Simulation summary

Crystal & Space group & System & Theory & Result \\
\hline
Au₃Ba₂Si & Pmm2, No. 25 & neutral Ba vacancy defect (Vac_Ba) (next to 8 Au and 4 Si), 24-atom simulation cell & MS-PBEl & DOS within ~0.4 eV of EF 0.518 states/eV per atom \\
NiPt₃Ca₂Ge₄ & P4̄m2, No. 115 & neutral Pt vacancy defect (Vac_Pt) (4-fold site), 30-atom simulation cell & HSEsol & DOS within ~0.4 eV of EF 0.381 states/eV per atom \\
SnAu₃Ba₂Sb₄ & C222, No. 21 & Sr-for-Ba substitution (Sr_Ba), substitution level 1/6 & DFT (PBEsol) & DOS within ~0.4 eV of EF 0.338 states/eV per atom \\
Nb₂TiN₃ & P6̄m2, No. 187 & C-for-N substitution (C_N) (next to 6 Nb), substitution level 1/12 & MS-PBEl & DOS within ~0.4 eV of EF 0.505 states/eV per atom \\
Pt₃Ti₂Zr₃ & P6₃/mcm, No. 193 & neutral interstitial Zr (Zrᵢ), 32-atom simulation cell & r2SCAN meta-GGA & DOS within ~0.4 eV of EF 0.946 states/eV per atom \\
Ni₃Pt₄Fe & P4mm, No. 99 & - & TM & DOS within ~0.4 eV of EF 1.089 states/eV per atom; spin polarization ratio near the Fermi energy -40.74 %; max. atomic spin moment ms 3.114 μB \\
Zn₇Nb₆ & R3̄m, No. 166 & Ga-for-Zn substitution (Ga_Zn) (6-fold site), substitution level 1/28 & HSE06 hybrid DFT & DOS within ~0.4 eV of EF 0.413 states/eV per atom \\
WAl12 & Im-3 & Hg substituting for Al, 1 in 24 & HSE06 hybrid DFT & DOS within ~0.4 eV of EF 0.306 states/eV per atom \\
NbTi₄HfN₆ & P4mm, No. 99 & vanadium-for-Hf substitution, substitution level 1/4 & DFT (PBEsol) & DOS within ~0.4 eV of EF 0.425 states/eV per atom \\
W₁₁NbTa₄ & P4̄m2, No. 115 & Hf-for-W substitution (Hf_W) (site 2 of 7), 4.55% Hf doping & r2SCAN+SOC & DOS within ~0.4 eV of EF 0.529 states/eV per atom \\
B2 VRu & Pm-3m & - & HISS & DOS within ~0.4 eV of EF 1.048 states/eV per atom \\
Zn₃Pt₂Sr & P6/mmm, No. 191 & neutral O interstitial (Oᵢ), 36-atom simulation cell & HSE06 hybrid DFT & DOS within ~0.4 eV of EF 0.278 states/eV per atom \\